Computed values

| Crystal | Symmetry | System | Functional | Remark | Result |
|---|---|---|---|---|---|
| Ga4P2AsSb | I-4 | -0.8% biaxial strain in the (110) plane | GGA-PBEsol | - | relative change in the (110) interplanar spacing 0.467 % |
| tetragonal RbCu4S3 | P4/mmm | +5.4% shear strain between [110] and [001] | GGA-PBE | - | average nearest-neighbor distance ⟨dNN⟩ 2.462 Å; d_min(Rb–first shell) 3.338 Å; longest Rb bond length in the first coordination shell 3.950 Å |
| CdMnVO4 | Cmcm | - | PBE+U | - | largest on-site spin moment 4.540 Bohr magnetons |
| tetragonal CdMg3O4 | P4mm | - | PBE+D3(BJ) | doubtful | mean density of states in a window of roughly ±0.2 eV centred on EF 0.028 states/eV per atom |
| CaCu5-type lanthanum pentanickel | P6/mmm | at 16 GPa | vdW-DF | doubtful: the smearing may have much effect on the result | degree of spin polarisation around EF -2.43 %; largest on-site spin moment 0.056 Bohr magnetons |
| tetragonal neodymium cuprate | I4/mmm | - | r²SCAN | - | magnetization M 0.82 μB/atom |
| Al2NAs | Cm | on the lattice of Ga2NAs | GGA-PBEsol | - | mean density of states in a window of roughly ±0.4 eV centred on EF 0.065 states/eV per atom |
| tetragonal Mg2SnSiN4 | I-4 | -2% biaxial strain in the (001) plane | GGA-PBEsol | - | CBM effective mass 0.26 mₑ |
| hexagonal TaVN2 | P-6 | - | SevenNet-0 (machine-learned potential) | - | atomic volume 10.6 Å^3/atom |
| monoclinic Cd5HgS3Se3 | Cm | +2% biaxial strain in the (001) plane | GGA-PBEsol | - | E_strained − E_unstrained 3.828 meV atom⁻¹; avg. in-plane stress (+ = tension) 1.232 GPa |
| CdZn2S3 | P3m1 | +1.6% biaxial strain in the (0001) plane | mBJ | - | hole conductivity effective mass (directional harmonic mean) 0.813 mₑ |
| tetragonal PbCaZr2O6 | P4/mmm | - | SevenNet-l3i5 (machine-learned potential) | - | minimum optical phonon frequency ω_min at the Γ point (imaginary modes negative) -160.1 1/cm |
| monoclinic WSiGeO6 | P2 | - | DFT-LDA | - | mass density 4.521 g/cm^3; average nearest-neighbor distance ⟨dNN⟩ 1.685 Å; unit cell dimension a 4.537 Å; b 6.412 Å; length of lattice vector c 5.164 Å; ∠(a, c) of the conventional cell 111.5 ° |
| Ba2PbP2 | Cmc21 | - | PET-OMat-S (machine-learned potential) | - | bulk modulus 31 GPa |
| monoclinic Ni4GeSi3 | Pm | - | PET-OMat-S (machine-learned potential) | - | bulk modulus 156 GPa |
| rhombohedral ScGaMgO4 | R3m | - | GGA-PBEsol | - | atomic volume 11.2 Å^3/atom |